First-principles data

formula; space group; case; method; result
Cd1 Cu3 O12 Ti4; Im-3; -; r²SCAN and HSE06; maximum polar LO phonon wavenumber 778 cm-1
As1 Ca1 Li1; Pnma; calculated at 300 K; DFT (r2SCAN); "a-axis phonon thermal conductivity κph 5.7 W/(m·K); κL along b 6.3 W/(m·K); κL along c 4.1 W/(m·K)"